First-principles data

Formula  Space group  Case  Functional  Remark  Result
BaAsF  Cmcm  -2% biaxial strain in the (001) plane  HSEsol+SOC  doubtful  D(E) averaged from about 0.2 eV below to about 0.2 eV above EF 0.147 states/eV per atom
Sr₃PdAl₃Ge₂  P6̄2m  -  r²SCAN  doubtful  D(E) averaged from about 0.2 eV below to about 0.2 eV above EF 0.415 states/eV per atom
Ti₃Ir₂Pt  P4/mmm  +2.4% biaxial strain in the (001) plane  revTPSS  -  D(E) averaged from about 0.2 eV below to about 0.2 eV above EF 1.082 states/eV per atom; E_strained − E_unstrained 15.61 meV per atom; mean in-plane normal stress in the tension-positive convention 5.597 GPa
PdAl₂  Fm3̄m  +3.6% biaxial strain in the (001) plane  LAK  -  D(E) averaged from about 0.2 eV below to about 0.2 eV above EF 0.379 states/eV per atom; avg. Fermi velocity vF 10.66 10⁵ m/s; E_strained − E_unstrained 17.21 meV per atom; mean in-plane normal stress in the tension-positive convention 4.126 GPa
BaMg₂Au₂  I4/mmm  -  HSE03+SOC  -  D(E) averaged from about 0.2 eV below to about 0.2 eV above EF 0.422 states/eV per atom
TiCuAl  Imma  -  HSE06  -  D(E) averaged from about 0.2 eV below to about 0.2 eV above EF 0.351 states/eV per atom; spin polarization near EF 12.45 %; largest local magnetic moment (spin contribution) 1.189 Bohr magnetons
Ga₃N₂As  P3m1  -  WC  -  D(E) averaged from about 0.2 eV below to about 0.2 eV above EF 0.114 states/eV per atom
Pt2Au3  R-3m  -2% biaxial strain in the (0001) plane  LDA  -  D(E) averaged from about 0.2 eV below to about 0.2 eV above EF 0.446 states/eV per atom
W₂GaC  P6₃/mmc  at 6 GPa  MS-PBEl  -  D(E) averaged from about 0.2 eV below to about 0.2 eV above EF 0.512 states/eV per atom
WMoRu₂  Pmmm  on the lattice of WMoPt2  HSEsol  -  D(E) averaged from about 0.2 eV below to about 0.2 eV above EF 0.806 states/eV per atom; avg. Fermi velocity vF 6.634 10⁵ m/s
Ti₃S₃SeTe₂  P31m  -  r2SCAN+D3(BJ)-ATM  -  D(E) averaged from about 0.2 eV below to about 0.2 eV above EF 0.331 states/eV per atom
Sc₂N  P6₃mc  +3.6% biaxial strain in the (11-20) plane, other dimensions held  HSE06  -  D(E) averaged from about 0.2 eV below to about 0.2 eV above EF 0.567 states/eV per atom; E_strained − E_unstrained 31.08 meV per atom; mean in-plane normal stress in the tension-positive convention 7.932 GPa